Computed values

Compound; Symmetry; System; Functional; Remark; Result
Hf2Se3Te3Ti2; P-1, #2; 2/2 superlattice; DFT-r2SCAN; doubtful: it includes the strain energy of another functional's geometry; formation energy -1.10 eV per atom
AsCo2Te2; -; two-dimensional structure, parallel bilayer, Te-on-Co stacking; rVV10; -; "density of states within about 0.2 eV of the Fermi level 0.617 states/eV per atom; binding energy of the two layers 0.503 J/m²"